Computed values

H-adsorbed Nb(110) (θ = 4.3 H/nm², initially adsorbate-free surface) (0.92 nm² surface cell) was studied in r2SCAN+rVV10 (remark: from a provisional projection), where its mean ICOHP of the intact Nb–Nb back bonds before modification, for surface Nb bonded to 1 H of the added atoms equals -2.13 eV and its average back-bond ICOHP to Nb after surface modification (unbroken bonds, surface Nb with 1 added H) equals -2.04 eV.